Calculated properties

With DFT (PBEsol), we obtain for a (100)-oriented surface of D022 VNi₃ (space group I4/mmm) (film thickness 8.7 Å) a density of electronic states g(E) within roughly 0.2 eV on either side of the Fermi level of 1.116 states/eV per atom. With r2SCAN meta-GGA, we obtain for CdCoC₂O₆ (space group R-3) a net spin moment of 0.30 Bohr magnetons per atom. Calculations on a neutral Zr vacancy (VZr) (4-fold site) in ZrTi₂O (space group Cmmm) (supercell of 32 atoms) with WC yield a density of electronic states g(E) within roughly 0.4 eV on either side of the Fermi level of 0.839 states/eV per atom. Calculations on a neutral Lu vacancy in LaLuO3 (space group P-3m1) (30-atom cell, from the pure elements) with SevenNet-0 (machine-learned potential) yield a formation enthalpy of 12.02 eV. Calculations on V₂FeCoPd₆Ni₆ (space group I-42m) with DFT (PBEsol) yield a crystallographic density D_x of 10.09 g cm⁻³, a ⟨d_NN⟩ of 2.563 Å, an a of 5.205 Å, a cell parameter along the c axis of 14.67 Å, a mean separation ⟨d⟩ between iron and its 12 closest neighbors of 2.574 Å and a mean separation ⟨d⟩ between cobalt and its 12 closest neighbors of 2.570 Å. With DFT-LDA, we obtain for Cu₂TlTe₂ (space group I4/mmm) a density of electronic states g(E) within roughly 0.4 eV on either side of the Fermi level of 0.382 states/eV per atom. Calculations on Fe substituting for Al in In2AlGaP2As2 (space group Fmm2) (1 in 4) with DFT (PBEsol) yield an energy of substitution of 2.13 eV. Calculations on a substitutional Pb impurity at the Ag site (PbAg) in delafossite silver chromium dioxide (space group R-3m) (1 of 7 replaced) with DFT (PBE) (remark: not the ground state) yield a calculated energy separation between the highest filled and lowest empty states of 0.000 eV.